Simulation summary

r2SCAN+rVV10 run on stepped silicon (001)-(2×1) surface, rebonded SB edge structure, all other surface sites capped by H, reaction Si2H6(g) → Si2H5* + H* (dissociative adsorption) at the two atoms of the upper terrace's last dimer (bare Si and bare Si), 4.73 nm² simulation cell (remark: a bare dimer is flat rather than buckled in some state) finished: length of the new Si-Si bond in the product = 2.36 Å, length of the new H-Si bond in the product = 1.49 Å